Simulation summary

With hybrid DFT (HSE06), we obtain for CsCuO (Cmcm) a calculated minimum direct band gap of 2.22 eV and a bandgap calculated with spin–orbit coupling (SOC) of 2.20 eV.
With hybrid DFT (HSE06), we obtain for Ag4 F7 Na1 (P1, no. 1) a calculated energy band gap of 1.80 eV.
With r2SCAN+U, we obtain for As2 Ni1 O7 Zn1 (P2_1/c, no. 14) a mean Bader atomic volume of zinc of 9.3 Å^3, a mean Bader atomic volume of nickel of 10.2 Å^3, a mean Bader atomic volume of arsenic of 7.5 Å^3 and a mean Bader atomic volume of oxygen of 14.1 Å^3.
With DFT (r2SCAN), we obtain for NaPdNp2Se4 (Cmcm) a density of states at the Fermi level of 0.43 per eV per atom.
Calculations on C2 In1 Na1 O6 (R-3, no. 148) with DFT (r2SCAN) yield a 2p orbital population per O atom (occupied states) of 4.7 and an occupied O 2p band center relative to the valence band maximum of -3.07 eV.
Calculations on Ca1 O6 Ti2 Y1 (Pc, no. 7) with r2SCAN+U yield an energy separation between the spin-up and spin-down valence band maxima of 3.17 eV and a spin splitting between the conduction band edges of 0.25 eV.
With r2SCAN shifted to the HSE06 gap, we obtain for La1 O7 Rb1 Ta2 (P4/mmm, no. 123) a long-wavelength refractive index of 1.94, an ion-clamped dielectric constant of 3.78, a real refractive index (589 nm) of 1.98, a static electronic birefringence of 0.047, a birefringence at 589 nm of 0.044 and a V_d of 37.
With r2SCAN+rVV10, we obtain for C6H6Au2N4Sn (C2/c, no. 15) a mean Bader atomic volume of gold of 27.5 Å^3, a mean Bader atomic volume of tin of 13.2 Å^3, a mean Bader atomic volume of carbon of 12.0 Å^3, a mean Bader atomic volume of nitrogen of 20.7 Å^3 and a mean Bader atomic volume of hydrogen of 6.8 Å^3.
Calculations on Al1 Ga12 Y2 (P4/nbm, no. 125) with DFT (r2SCAN) yield an yttrium 4d density of states at the Fermi energy per eV per yttrium atom of 0.25, a gallium 4s density of states at the Fermi energy per eV per gallium atom of 0.044, a gallium 4p density of states at the Fermi energy per eV per gallium atom of 0.11 and an aluminum 3p density of states at the Fermi energy per eV per aluminum atom of 0.080.
With DFT (r2SCAN), we obtain for Al3 Cr1 Fe6 (P2_1/m, no. 11) a nearest-neighbour Fe–Fe distance of 2.51 angstrom, a d_NN(Cr–Fe) of 2.52 angstrom and a d_NN(Fe–Al) of 2.54 angstrom.
Calculations on Ga3 Ru1 Y3 (C2/m, no. 12) with DFT (r2SCAN) yield a small-sphere absorption in water over the 400–700 nm range of 20 μm²/μm³ and a small-sphere absorption in water over the 700–1350 nm range of 6.2 μm²/μm³.
Calculations on Fe4 Hf5 Rh1 (P4/mmm, no. 123) with DFT (r2SCAN) yield a ρλ along the worst axis of 73.5 ×10⁻¹⁶ Ω m².